LDA run on vacancy-compensated Y-doped Pca2₁ Hf0.5Zr0.5O2, Y on 6.25% of cation sites and vacancies on 1.56% of O sites, in-plane lattice fixed to the polar phase's (001) plane at +1% biaxial strain, most stable orientation of this phase, one Hf15Zr15Y2O63 special quasirandom structure (remark: not checked against measurements) finished: shortest axis of the pseudocubic unit cell = 4.984 Å, pseudocubic lattice parameter b_pc, with a_pc ≤ b_pc ≤ c_pc = 5.062 Å, longest pseudocubic lattice constant = 5.259 Å
r2SCAN run on amorphous InGaZnO4, O atom (bonded to 2 In and 2 Zn; 3.28 Å from the defect) at an O vacancy holding one H (charge +1; as H on metal; the missing O was bonded to 1 In and 3 Zn; nearest metals Zn at 1.9 Å, Zn at 2.0 Å, In at 2.0 Å, Zn at 2.8 Å and Zn at 3.3 Å) (remark: not checked against measurements; a learned potential made the glass; includes a lasting rearrangement of the glass; without the cell's charged background, about 0.2 eV higher per unit of positive charge; with the core hole its sign may differ) finished: initial-state contribution to the O 1s binding energy shift from the average over O atoms in the defect-free film = 0.22 eV, initial-state chemical shift of the O 1s XPS binding energy from the same atom's defect-free value = 0.07 eV
RPBE on rescaled rev-vdW-DF2 geometries run on N_Ru in RuAl(110) (Al/Ru-terminated, site depth 4.2 Å), N shifts off the site during geometry optimization (remark: the same calculation in rev-vdW-DF2 missed its lab check on pure metals) finished: E_form(N_Ru) with respect to NH3(g) − 3/2 H2(g) and solid Ru = 3.11 eV
ωB97M-V/SMD//B3LYP-D4 with 12 explicit outer waters run on water-solvated [TaF(OH)4(H2O)] complex, octahedral, S = 0 finished: sum of IAO charges on the outer-shell water molecules = 0.11 e